Simulation summary

* α-cristobalite SiO2(101) with 4.9 single silanols per nm², reaction O-Ni(acac)* + N2H4 → O-Ni(NHNH2)* + Hacac (co-reactant's ligand exchange; following O-H* + Ni(acac)2 → O-Ni(acac)* + Hacac; the grafted Ni is bonded to one O and one OH of the surface), 1.63 nm² cell: r²SCAN+rVV10 formed Ni-N bond length in the final state (FS) 1.82 Å